When an O atom (bonded to 2 In and 2 Zn; 3.79 Å from the defect) at interstitial H (charge -1; as H on metal; nearest metals Zn at 1.7 Å, In at 1.8 Å, Zn at 2.8 Å, In at 2.8 Å and Ga at 2.9 Å) in amorphous InGaZnO4 (a-InGaZnO4) is calculated with r2SCAN (remark: not checked against measurements; a learned potential made the glass; usually not the lowest form at this charge; without the cell's charged background, about 0.2 eV higher per unit of positive charge; with the core hole its sign may differ), the initial-state ΔBE(O 1s) vs. the O mean in the defect-free film is -0.45 eV and the change in the atom's initial-state O 1s binding energy on introducing the defect is -0.11 eV.